a-InGaZnO4 (cooling rate 3 K/ps), In atom (bonded to 6 O; 3.61 Å from the defect) at an O vacancy holding two H (charge 0; as two H on metals; the missing O was bonded to 2 In and 2 Zn; nearest metals In at 2.0 Å, Zn at 2.0 Å, Zn at 2.2 Å, In at 2.7 Å and Ga at 3.3 Å) by DFT (r2SCAN) (remark: not checked against measurements; a learned potential made the glass; with the core hole its sign may differ) → In 1s XPS binding energy shift (initial-state approximation) referenced to the mean of all In sites in the defect-free film -0.40 eV, initial-state contribution to the In 1s binding energy shift, referenced to the same atom with no defect present 0.04 eV
amorphous In-Ga-Zn oxide (In:Ga:Zn = 10:1:1), In atom (bonded to 5 O; 3.83 Å from the defect) at interstitial H (charge +1; as a hydroxyl; nearest metals In at 2.8 Å, In at 2.9 Å, In at 2.9 Å, In at 3.0 Å and In at 3.0 Å) by DFT (r2SCAN) (remark: not checked against measurements; a learned potential made the glass; includes a lasting rearrangement of the glass; without the cell's charged background, about 0.2 eV higher per unit of positive charge; with the core hole its sign may differ) → In 1s XPS binding energy shift (initial-state approximation) referenced to the mean of all In sites in the defect-free film -0.17 eV, initial-state contribution to the In 1s binding energy shift, referenced to the same atom with no defect present -0.01 eV
amorphous In2O3 (a-In2O3), In atom (bonded to 5 O; 3.76 Å from the defect) at interstitial H (charge -1; as H on metal; nearest metals In at 1.8 Å, In at 2.0 Å, In at 3.1 Å, In at 3.2 Å and In at 3.2 Å) by DFT (r2SCAN) (remark: not checked against measurements; a learned potential made the glass; usually not the lowest form at this charge; without the cell's charged background, about 0.2 eV higher per unit of positive charge; with the core hole its sign may differ) → In 1s XPS binding energy shift (initial-state approximation) referenced to the mean of all In sites in the defect-free film -0.17 eV, initial-state contribution to the In 1s binding energy shift, referenced to the same atom with no defect present 0.01 eV
amorphous In-Ga-Zn-O (In:Ga:Zn = 2:3:1), In atom (bonded to 5 O; 3.85 Å from the defect) at an O vacancy (charge +2; the missing O was bonded to 1 In, 2 Ga and 1 Zn; nearest metals In at 2.0 Å, Ga at 2.0 Å, Zn at 2.2 Å, Ga at 2.4 Å and Ga at 3.4 Å) by DFT (r2SCAN) (remark: not checked against measurements; a learned potential made the glass; includes a lasting rearrangement of the glass; without the cell's charged background, about 0.2 eV higher per unit of positive charge; with the core hole its sign may differ) → In 1s XPS binding energy shift (initial-state approximation) referenced to the mean of all In sites in the defect-free film 0.30 eV, initial-state contribution to the In 1s binding energy shift, referenced to the same atom with no defect present -0.09 eV
amorphous In-Ga-Zn oxide (In:Ga:Zn = 3:1:1), In atom (bonded to 5 O; 3.36 Å from the defect) at interstitial H (charge -1; as a hydroxyl; nearest metals Ga at 2.4 Å, Ga at 2.4 Å, In at 3.0 Å, In at 3.0 Å and Zn at 3.3 Å) by DFT (r2SCAN) (remark: not checked against measurements; a learned potential made the glass; metals trap two of the electrons, and in HSE06 such forms are almost never as stable as charge +1; includes a lasting rearrangement of the glass; without the cell's charged background, about 0.2 eV higher per unit of positive charge; with the core hole its sign may differ) → In 1s XPS binding energy shift (initial-state approximation) referenced to the mean of all In sites in the defect-free film 0.36 eV, initial-state contribution to the In 1s binding energy shift, referenced to the same atom with no defect present 0.18 eV
amorphous In-Ga-Zn-O (In:Ga:Zn = 5:1:6), In atom (bonded to 5 O; to 4 O without the defect; 2.59 Å from the defect) at interstitial H (charge +1; as a hydroxyl; nearest metals Zn at 2.4 Å, Zn at 2.4 Å, In at 2.6 Å, Ga at 2.7 Å and In at 2.9 Å) by DFT (r2SCAN) (remark: not checked against measurements; a learned potential made the glass; without the cell's charged background, about 0.2 eV higher per unit of positive charge; with the core hole its sign may differ) → In 1s XPS binding energy shift (initial-state approximation) referenced to the mean of all In sites in the defect-free film 0.20 eV, initial-state contribution to the In 1s binding energy shift, referenced to the same atom with no defect present 0.28 eV
a-InZnO (In:Zn = 5:1), In atom (bonded to 5 O; 2.44 Å from the defect) at an O vacancy (charge 0; the missing O was bonded to 4 In; nearest metals In at 1.9 Å, In at 1.9 Å, In at 2.3 Å, In at 2.4 Å and In at 3.8 Å) by DFT (r2SCAN) (remark: not checked against measurements; a learned potential made the glass; it may ionize in a larger cell; with the core hole its sign may differ) → In 1s XPS binding energy shift (initial-state approximation) referenced to the mean of all In sites in the defect-free film 0.25 eV, initial-state contribution to the In 1s binding energy shift, referenced to the same atom with no defect present 0.22 eV
a-InZnO (In:Zn = 1:3), In atom (bonded to 5 O; to 6 O without the defect; 2.12 Å from the defect) at an O vacancy with one H 2.5 Å away (charge -1; as H on metal; the missing O was bonded to 1 In and 3 Zn; the metals nearest to the vacant site are Zn at 1.5 Å, Zn at 1.7 Å, In at 2.1 Å, Zn at 2.1 Å and Zn at 3.1 Å) by DFT (r2SCAN) (remark: not checked against measurements; a learned potential made the glass; it may ionize in a larger cell; metals trap two of the electrons, and in HSE06 such forms are almost never as stable as charge +1; without the cell's charged background, about 0.2 eV higher per unit of positive charge; with the core hole its sign may differ) → In 1s XPS binding energy shift (initial-state approximation) referenced to the mean of all In sites in the defect-free film 0.29 eV, initial-state contribution to the In 1s binding energy shift, referenced to the same atom with no defect present 0.28 eV
a-InGaO (In:Ga = 3:1), In atom (bonded to 5 O; to 6 O without the defect; 2.58 Å from the defect) at an O vacancy holding one H (charge +1; as H on metal; the missing O was bonded to 3 In and 1 Ga; nearest metals In at 2.0 Å, In at 2.4 Å, Ga at 2.5 Å, In at 2.6 Å and In at 2.8 Å) by DFT (r2SCAN) (remark: not checked against measurements; a learned potential made the glass; includes a lasting rearrangement of the glass; without the cell's charged background, about 0.2 eV higher per unit of positive charge; with the core hole its sign may differ) → In 1s XPS binding energy shift (initial-state approximation) referenced to the mean of all In sites in the defect-free film -0.07 eV, initial-state contribution to the In 1s binding energy shift, referenced to the same atom with no defect present 0.13 eV
a-InZnO (In:Zn = 1:2), In atom (bonded to 6 O; 3.47 Å from the defect) at an O vacancy holding one H (charge +1; as H on metal; the missing O was bonded to 4 Zn; nearest metals Zn at 1.9 Å, Zn at 1.9 Å, Zn at 2.0 Å, Zn at 2.5 Å and Zn at 3.5 Å) by DFT (r2SCAN) (remark: not checked against measurements; a learned potential made the glass; without the cell's charged background, about 0.2 eV higher per unit of positive charge; with the core hole its sign may differ) → In 1s XPS binding energy shift (initial-state approximation) referenced to the mean of all In sites in the defect-free film 0.05 eV, initial-state contribution to the In 1s binding energy shift, referenced to the same atom with no defect present 0.00 eV
a-InGaO (In:Ga = 1:1), In atom (bonded to 5 O; 3.73 Å from the defect) at an O vacancy (charge +2; the missing O was bonded to 1 In and 2 Ga; nearest metals In at 2.4 Å, Ga at 2.9 Å, In at 3.3 Å, Ga at 3.4 Å and Ga at 3.5 Å) by DFT (r2SCAN) (remark: not checked against measurements; a learned potential made the glass; includes a lasting rearrangement of the glass; without the cell's charged background, about 0.2 eV higher per unit of positive charge; with the core hole its sign may differ) → In 1s XPS binding energy shift (initial-state approximation) referenced to the mean of all In sites in the defect-free film 0.10 eV, initial-state contribution to the In 1s binding energy shift, referenced to the same atom with no defect present 0.06 eV
amorphous In-Ga-Zn oxide (In:Ga:Zn = 5:1:3), In atom (with a share of the trapped electrons; neighbours O at 2.18, 2.19, 2.28, 2.31 and 2.52 Å; nearest metal In at 2.91 Å; 1.89 Å from the defect) at an O vacancy with one H 2.5 Å away (charge -1; as H on metal; the missing O was bonded to 2 In, 1 Ga and 1 Zn; the metals nearest to the vacant site are In at 1.8 Å, In at 1.9 Å, In at 2.7 Å, In at 3.3 Å and Ga at 3.6 Å) by DFT (r2SCAN) (remark: not checked against measurements; a learned potential made the glass; it may ionize in a larger cell; metals trap two of the electrons, and in HSE06 such forms are almost never as stable as charge +1; without the cell's charged background, about 0.2 eV higher per unit of positive charge; with the core hole its sign may differ) → In 1s XPS binding energy shift (initial-state approximation) referenced to the mean of all In sites in the defect-free film 0.28 eV, initial-state contribution to the In 1s binding energy shift, referenced to the same atom with no defect present 0.49 eV
a-InGaO (In:Ga = 2:1), In atom (bonded to 6 O; 3.46 Å from the defect) at interstitial H (charge +1; as a hydroxyl; nearest metals Ga at 2.6 Å, In at 2.7 Å, In at 2.8 Å, In at 2.8 Å and Ga at 3.1 Å) by DFT (r2SCAN) (remark: not checked against measurements; a learned potential made the glass; without the cell's charged background, about 0.2 eV higher per unit of positive charge; with the core hole its sign may differ) → In 1s XPS binding energy shift (initial-state approximation) referenced to the mean of all In sites in the defect-free film 0.11 eV, initial-state contribution to the In 1s binding energy shift, referenced to the same atom with no defect present 0.07 eV
amorphous In-Ga-Zn oxide (In:Ga:Zn = 3:2:1), In atom (bonded to 6 O; 3.63 Å from the defect) at interstitial H (charge -1; as H on metal; nearest metals In at 1.8 Å, Zn at 2.1 Å, Ga at 2.7 Å, Zn at 3.1 Å and Ga at 3.5 Å) by DFT (r2SCAN) (remark: not checked against measurements; a learned potential made the glass; usually not the lowest form at this charge; without the cell's charged background, about 0.2 eV higher per unit of positive charge; with the core hole its sign may differ) → In 1s XPS binding energy shift (initial-state approximation) referenced to the mean of all In sites in the defect-free film -0.17 eV, initial-state contribution to the In 1s binding energy shift, referenced to the same atom with no defect present -0.06 eV
amorphous In-Ga-Zn oxide (In:Ga:Zn = 2:1:1), In atom (with a share of the trapped electrons; neighbours O at 2.11, 2.12, 2.13 and 2.18 Å; nearest metal Zn at 2.83 Å; 2.09 Å from the defect) at an O vacancy (charge 0; the missing O was bonded to 3 In and 1 Zn; nearest metals Zn at 1.5 Å, In at 2.1 Å, In at 2.1 Å, In at 2.6 Å and In at 3.5 Å) by DFT (r2SCAN) (remark: not checked against measurements; a learned potential made the glass; it may ionize in a larger cell; with the core hole its sign may differ) → In 1s XPS binding energy shift (initial-state approximation) referenced to the mean of all In sites in the defect-free film 0.11 eV, initial-state contribution to the In 1s binding energy shift, referenced to the same atom with no defect present 0.22 eV
amorphous In-Zn oxide (In:Zn = 2:1), In atom (neighbours O at 2.04, 2.15, 2.16, 2.21 and 2.24 Å; nearest metal Zn at 3.15 Å; 2.49 Å from the defect) at an O vacancy (charge +2; the missing O was bonded to 3 In and 1 Zn; nearest metals Zn at 2.0 Å, In at 2.4 Å, In at 2.5 Å, In at 2.6 Å and In at 3.3 Å) by DFT (r2SCAN) (remark: not checked against measurements; a learned potential made the glass; without the cell's charged background, about 0.2 eV higher per unit of positive charge; with the core hole its sign may differ) → In 1s XPS binding energy shift (initial-state approximation) referenced to the mean of all In sites in the defect-free film 0.28 eV, initial-state contribution to the In 1s binding energy shift, referenced to the same atom with no defect present 0.59 eV
a-InZnO (In:Zn = 1:1), In atom (bonded to 5 O; 2.62 Å from the defect) at an O vacancy (charge 0; the missing O was bonded to 2 In and 2 Zn; nearest metals In at 1.4 Å, Zn at 1.7 Å, In at 2.6 Å, Zn at 2.7 Å and Zn at 3.0 Å) by DFT (r2SCAN) (remark: not checked against measurements; a learned potential made the glass; it may ionize in a larger cell; with the core hole its sign may differ) → In 1s XPS binding energy shift (initial-state approximation) referenced to the mean of all In sites in the defect-free film 0.43 eV, initial-state contribution to the In 1s binding energy shift, referenced to the same atom with no defect present 0.43 eV
a-InGaO (In:Ga = 1:2), In atom (bonded to 5 O; 2.61 Å from the defect) at an O vacancy holding two H (charge 0; as two H on metals; the missing O was bonded to 2 Ga; nearest metals Ga at 1.7 Å, Ga at 1.9 Å, Ga at 2.6 Å, In at 3.4 Å and In at 3.5 Å) by DFT (r2SCAN) (remark: not checked against measurements; a learned potential made the glass; includes a lasting rearrangement of the glass; with the core hole its sign may differ) → In 1s XPS binding energy shift (initial-state approximation) referenced to the mean of all In sites in the defect-free film 0.61 eV, initial-state contribution to the In 1s binding energy shift, referenced to the same atom with no defect present 0.19 eV
amorphous In-Ga-Zn-O (In:Ga:Zn = 1:1:4), In atom (bonded to 5 O; to 4 O without the defect; 3.39 Å from the defect) at an O vacancy (charge +2; the missing O was bonded to 1 In and 2 Zn; nearest metals Zn at 1.9 Å, Zn at 2.2 Å, Zn at 2.6 Å, In at 3.0 Å and In at 3.4 Å) by DFT (r2SCAN) (remark: not checked against measurements; a learned potential made the glass; without the cell's charged background, about 0.2 eV higher per unit of positive charge; with the core hole its sign may differ) → In 1s XPS binding energy shift (initial-state approximation) referenced to the mean of all In sites in the defect-free film -0.15 eV, initial-state contribution to the In 1s binding energy shift, referenced to the same atom with no defect present -0.20 eV
amorphous In-Ga-Zn-O (In:Ga:Zn = 1:2:1), In atom (with a share of the trapped electrons; neighbours O at 2.04, 2.17 and 2.20 Å; nearest metal Ga at 2.85 Å; 1.79 Å from the defect) at an O vacancy (charge 0; the missing O was bonded to 1 In, 1 Ga and 1 Zn; nearest metals Ga at 1.7 Å, In at 1.8 Å, Zn at 1.9 Å, Ga at 3.7 Å and In at 4.0 Å) by DFT (r2SCAN) (remark: not checked against measurements; a learned potential made the glass; with the core hole its sign may differ) → In 1s XPS binding energy shift (initial-state approximation) referenced to the mean of all In sites in the defect-free film 0.40 eV, initial-state contribution to the In 1s binding energy shift, referenced to the same atom with no defect present 0.32 eV
a-InZnO (In:Zn = 1:5), In atom (bonded to 4 O and 1 H; to 4 O without the defect; 1.90 Å from the defect) at interstitial H (charge -1; as H on metal; nearest metals Zn at 1.7 Å, In at 1.9 Å, In at 2.8 Å, Zn at 2.8 Å and Zn at 2.9 Å) by DFT (r2SCAN) (remark: not checked against measurements; a learned potential made the glass; usually not the lowest form at this charge; without the cell's charged background, about 0.2 eV higher per unit of positive charge; with the core hole its sign may differ) → In 1s XPS binding energy shift (initial-state approximation) referenced to the mean of all In sites in the defect-free film -0.02 eV, initial-state contribution to the In 1s binding energy shift, referenced to the same atom with no defect present -0.35 eV
amorphous In-Ga-Zn oxide (In:Ga:Zn = 4:1:1), In atom (neighbours O at 2.07, 2.14, 2.14, 2.17 and 2.26 Å; nearest metal In at 3.25 Å; 2.89 Å from the defect) at interstitial H (charge +1; as a hydroxyl; nearest metals Ga at 2.7 Å, In at 2.7 Å, In at 2.8 Å, In at 2.9 Å and In at 3.0 Å) by DFT (r2SCAN) (remark: not checked against measurements; a learned potential made the glass; includes a lasting rearrangement of the glass; without the cell's charged background, about 0.2 eV higher per unit of positive charge; with the core hole its sign may differ) → In 1s XPS binding energy shift (initial-state approximation) referenced to the mean of all In sites in the defect-free film 0.67 eV, initial-state contribution to the In 1s binding energy shift, referenced to the same atom with no defect present 0.47 eV
amorphous In-Ga-Zn-O (In:Ga:Zn = 1:4:1), In atom (bonded to 5 O; to 6 O without the defect; 2.68 Å from the defect) at interstitial H (charge -1; as H on metal; nearest metals In at 1.7 Å, Ga at 2.6 Å, In at 2.7 Å, Ga at 2.8 Å and Zn at 2.8 Å) by DFT (r2SCAN) (remark: not checked against measurements; a learned potential made the glass; usually not the lowest form at this charge; without the cell's charged background, about 0.2 eV higher per unit of positive charge; with the core hole its sign may differ) → In 1s XPS binding energy shift (initial-state approximation) referenced to the mean of all In sites in the defect-free film 0.15 eV, initial-state contribution to the In 1s binding energy shift, referenced to the same atom with no defect present -0.24 eV
amorphous In-Ga-Zn-O (In:Ga:Zn = 2:2:1), In atom (bonded to 5 O; 3.20 Å from the defect) at interstitial H (charge +1; as a hydroxyl; nearest metals In at 2.7 Å, Zn at 2.9 Å, In at 3.0 Å, Zn at 3.0 Å and In at 3.0 Å) by DFT (r2SCAN) (remark: not checked against measurements; a learned potential made the glass; includes a lasting rearrangement of the glass; without the cell's charged background, about 0.2 eV higher per unit of positive charge; with the core hole its sign may differ) → In 1s XPS binding energy shift (initial-state approximation) referenced to the mean of all In sites in the defect-free film -0.19 eV, initial-state contribution to the In 1s binding energy shift, referenced to the same atom with no defect present -0.09 eV